1. H at the asymmetric 52.2° grain boundary (3 -4 0)/(2 -11 10) (Σ75) in bcc Mo, lowest arrangement found, 1.34 solute atoms per nm²: PBEsol (remark: not checked against measurements) segregation energy from its most stable site in bulk Mo (negative if bound) (mean per solute atom) -0.96 eV